Computed values

compound & space group & theory & result \\
\hline
TiPd9Te2 & P4/mmm & DFT-r2SCAN & average QTAIM charge of Ti 1.62 e; average QTAIM charge of Pd -0.23 e; average QTAIM charge of Te 0.24 e \\
C$_{19}$H$_{12}$F$_5$NO$_2$S & P$\bar{1}$ & r2SCAN+rVV10 & average QTAIM charge of C 0.17 e; average QTAIM charge of H 0.10 e; average QTAIM charge of O -1.39 e; average QTAIM charge of N -1.47 e; average QTAIM charge of S 3.18 e; average QTAIM charge of F -0.67 e \\
Sr$_2$IrCuGa$_4$ & Amm2 & DFT-r2SCAN & average QTAIM charge of Sr 1.35 e; average QTAIM charge of Ir -1.51 e; average QTAIM charge of Cu -0.67 e; average QTAIM charge of Ga -0.13 e \\
LaHfRh & P4/nmm & DFT-r2SCAN & average QTAIM charge of La 1.05 e; average QTAIM charge of Hf 1.30 e; average QTAIM charge of Rh -2.35 e \\
SrNi3Zn9 & C2/m & DFT-r2SCAN & average QTAIM charge of Sr 1.32 e; average QTAIM charge of Ni -0.40 e; average QTAIM charge of Zn -0.01 e \\
La$_5$Rh$_2$Pd$_2$ & Cmce & DFT-r2SCAN & average QTAIM charge of La 1.26 e; average QTAIM charge of Rh -1.61 e; average QTAIM charge of Pd -1.53 e \\
Ti$_3$Rh$_4$Ga & Pmma & DFT-r2SCAN & average QTAIM charge of Ti 1.48 e; average QTAIM charge of Rh -1.19 e; average QTAIM charge of Ga 0.31 e \\
Y$_2$ScZn$_3$ & P4/mmm & DFT-r2SCAN & average QTAIM charge of Y 1.48 e; average QTAIM charge of Sc 1.45 e; average QTAIM charge of Zn -1.47 e \\